DFT results

Q: What does LAK on r2SCAN geometries give for an O atom (bonded to 1 In, 1 Ga and 1 Zn at 1.87 to 2.14 Å) in InGaZnO4 (amorphous, low density, 4.75 g/cm³) (quenched structure 3, no defects) (remark: such values missed their lab check; a learned potential made the glass)?
A: The C_Q(¹⁷O) is 4.51 MHz.